Simulation summary

* ordered CdTe0.5S0.5 (P-4m2, tetragonal): DFT (PBEsol) (remark: doubtful: it includes the strain energy of another functional's geometry) formation energy -0.46 eV/atom
* NaCl-type erbium monoarsenide: DFT (PBEsol) (remark: not the ground state) magnetic moment 1.38 μB/atom
* Cd3Se2S (Imm2): DFT (PBE) formation energy -0.62 eV/atom
* B1 rubidium chloride: DFT (PBEsol) static dielectric constant 5.3 [lab value: static permittivity 4.95]